crystal; symmetry; case; theory; result
Pd (palladium); -; biaxial ε∥ = +2.25%, (001) plane; PBEsol; "basal-plane ρλ 4.067 10⁻¹⁶ Ω m²; ρλ along the c-axis 4.107 10⁻¹⁶ Ω m²; strain energy 4.759 meV per atom; mean in-plane stress σ∥ (positive = tensile) 2.218 GPa"
TiTaRu2; P4/mmm; -; r²SCAN; "basal-plane ρλ 11.32 10⁻¹⁶ Ω m²; ρλ along the c-axis 8.702 10⁻¹⁶ Ω m²"
Hf2ZrCN2; P-3m1; -; PBEsol; "basal-plane ρλ 8.432 10⁻¹⁶ Ω m²; ρλ along the c-axis 9.464 10⁻¹⁶ Ω m²; νH 0.224; isotropic aggregate VP 6.670 km/s; aggregate shear-wave velocity VS 3.976 km/s; Debye temperature ΘD from the average sound velocity 575.1 K"
tetragonal Pt₂Si (diplatinum silicide); I4/mmm; biaxial ε∥ = +1.5%, (001) plane; r²SCAN; "basal-plane ρλ 16.59 10⁻¹⁶ Ω m²; ρλ along the c-axis 6.558 10⁻¹⁶ Ω m²; strain energy 7.590 meV per atom; mean in-plane stress σ∥ (positive = tensile) 4.942 GPa"
trigonal C1 Hf2 O1; P-3m1; same cell size and shape as Hf₂CN; r²SCAN; "basal-plane ρλ 32.39 10⁻¹⁶ Ω m²; ρλ along the c-axis 13.97 10⁻¹⁶ Ω m²"
β-tin; -; P = 6 GPa; PBEsol; "basal-plane ρλ 7.463 10⁻¹⁶ Ω m²; ρλ along the c-axis 8.643 10⁻¹⁶ Ω m²"
fluorite-type AuGa₂; -; [001] axis strained uniaxially by +3%; PBEsol; "basal-plane ρλ 10.71 10⁻¹⁶ Ω m²; ρλ along the c-axis 9.293 10⁻¹⁶ Ω m²; strain energy 2.455 meV per atom; stress along the uniaxial loading direction (positive for tension) 1.419 GPa"
rhombohedral C1 Hf1 Zr1; R3m; same cell size and shape as HfTiC; PBEsol; "basal-plane ρλ 13.34 10⁻¹⁶ Ω m²; ρλ along the c-axis 18.77 10⁻¹⁶ Ω m²"
trigonal Au1 Pd1 Sb1 Si1; P3m1; -; PBEsol; "basal-plane ρλ 9.694 10⁻¹⁶ Ω m²; ρλ along the c-axis 12.00 10⁻¹⁶ Ω m²"
rock-salt yttrium monosulfide; -; (001) in-plane biaxial strain of +1.6%, no out-of-plane cell relaxation; PBEsol; "basal-plane ρλ 10.14 10⁻¹⁶ Ω m²; ρλ along the c-axis 9.727 10⁻¹⁶ Ω m²; strain energy 8.858 meV per atom; mean in-plane stress σ∥ (positive = tensile) 4.106 GPa"
B2 AgCd; -; [111] axis strained uniaxially by -1.2%; PBEsol; "basal-plane ρλ 8.994 10⁻¹⁶ Ω m²; ρλ along the c-axis 8.789 10⁻¹⁶ Ω m²; strain energy 0.952 meV per atom; stress along the uniaxial loading direction (positive for tension) -1.628 GPa"
D022 TaAl3; I4/mmm; -; PBEsol; "basal-plane ρλ 55.53 10⁻¹⁶ Ω m²; ρλ along the c-axis 40.94 10⁻¹⁶ Ω m²"